{"compound": "gaseous CrOCl4", "system": "name: tetrachlorooxochromium", "method": "binary-encounter-Bethe (BEB) theory on G0W0 levels//ωB97X-D3(BJ)", "remark": "not checked against measurements; spin-contaminated", "electron-impact ionization rate coefficient (Maxwellian electrons, kT = 2 eV) [m³/s]": 2.9e-16, "electron-impact ionization rate coefficient (Maxwellian electrons, kT = 3 eV) [m³/s]": 2.9e-15, "electron-impact ionization rate coefficient (Maxwellian electrons, kT = 5 eV) [m³/s]": 2.2e-14, "electron-impact ionization rate coefficient (Maxwellian electrons, kT = 10 eV) [m³/s]": 1.2e-13}
{"compound": "(0001) face of beta-Si₃N₄ carrying 6.0 NH₂ sites and 6.0 NH sites per nm²", "system": "gain peak (mostly the symmetric C-H stretch of CH3 bonded to N) in the infrared difference spectrum (after less before, reacting groups only, field normal to the surface, 20 cm-1 line width) of the step N-H* + Mo(NtBu)2(NMe2)2 → N-Mo(NtBu)2(NMe2)* + HNMe2, slab model with a cell area of 1.5 nm²", "method": "r²SCAN+rVV10", "remark": "such values missed their lab check in r2SCAN+rVV10; the product may have lower forms", "harmonic wavenumber [cm-1]": 2932}
{"compound": "non-crystalline In-Ga oxide of metal composition In:Ga = 1:2", "system": "O atom (bonded to 2 In and 1 Ga at 1.84 to 2.12 Å), pristine, quenched model 4", "method": "r2SCAN", "remark": "such values missed their lab check; a learned potential made the glass", "quadrupole coupling C_Q of ¹⁷O [MHz]": 5.82, "field-gradient asymmetry η": 0.38}
{"compound": "a shorted capacitor of polar (Pca21) Hf0.5Zr0.5O2 (001) on Ti-ended TiN(111) and under Pd(111)", "system": "8 cation planes thick, ordered alloy, rock-salt TiN and fcc Pd strained to fit the film, abrupt single-domain model, polarization counted from cubic fluorite, polarized toward the top interface", "method": "RPBE on r²SCAN+rVV10 geometries", "remark": "not checked against measurements; the top electrode is strained by up to 5.4%", "out-of-plane electric field in the film (negative if it opposes the polarization) [MV/cm]": 11.8}